DFT results

When ScMnGe in P4/nmm is calculated with r2SCAN, the formation energy is -0.66 eV per atom.
We ran r²SCAN with spin–orbit coupling on trigonal BaNaAsO4 in #156 and found that its r2SCAN gap with the coupling is 4.52 eV.
We ran r²SCAN with spin–orbit coupling on C11H12O4 in P-1 and found that its r2SCAN gap with the coupling is 3.46 eV.
We ran r2SCAN on hexagonal AlInCa in #187 and found that its nearest neighbours (In–Al) is 2.74 Å and its nearest neighbours (Ca–In) is 3.34 Å.
When monoclinic MnCdAc2O6 in #12 is calculated with r²SCAN+U, the energy above hull is 0.0 meV/atom, the density is 8.84 g/cm³ and the formation energy with spin-orbit coupling is -2.790 eV/atom.
When monoclinic Na3MnBO7P in #11 is calculated with r²SCAN+U, the field gradient Vzz (Mn) is 3.17 ×10²¹ V/m², the field gradient's asymmetry (Mn) is 0.76, the quadrupole coupling size (Mn) is 25.3 MHz, the highest NQR line (Mn) is 6.95 MHz, the field gradient Vzz (B) is 2.59 ×10²¹ V/m² and the field gradient's asymmetry (B) is 0.40.
We ran r2SCAN on rhombohedral Rh3Mg2Ge2 in #160 and found that its plasma frequency is 4.78 eV, its rms Fermi velocity is 4.92 ×10⁵ m/s, its resistivity times mean free path is 11.6 ×10⁻¹⁶ Ω m², its lowest plasma frequency is 3.63 eV, its highest plasma frequency is 5.26 eV and its resistivity times mean free path along best axis is 9.49 ×10⁻¹⁶ Ω m².
We ran r²SCAN+U on monoclinic Pt2NiF8 in #12 and found that its field gradient Vzz (Ni) is -2.20 ×10²¹ V/m², its field gradient's asymmetry (Ni) is 0.12, its quadrupole coupling size (Ni) is 8.63 MHz and its highest NQR line (Ni) is 4.33 MHz.